scalar-relativistic r²SCAN run on As–W pair (neutral atoms, isolated), lowest electronic state found, unrestricted calculation finished: number of unpaired electrons (n_α − n_β) at r = 0.35 Å = 1, number of unpaired electrons (n_α − n_β) at r = 0.4 Å = 1, number of unpaired electrons (n_α − n_β) at r = 0.45 Å = 1, number of unpaired electrons (n_α − n_β) at r = 0.5 Å = 1, number of unpaired electrons (n_α − n_β) at r = 0.6 Å = 1, number of unpaired electrons (n_α − n_β) at r = 0.7 Å = 1
ωB97M-V/SMD//B3LYP-D4 run on the first transition state in the aqueous cleavage of the Si-N bond of Si(NH2)2(OH)-N(SiH3)2 (a cluster model of silicon nitride) by water, 3 further explicit waters, in pure water, associative path; at this point: Si-O forms and 2 H transfers finished: WBI of the Si–N bond to the leaving group = 0.65, central Si atomic charge (IAO) = 1.74 e, charge of the departing N atom in the intrinsic atomic orbital basis = -1.35 e, Wiberg bond index of the forming Si–O bond = 0.30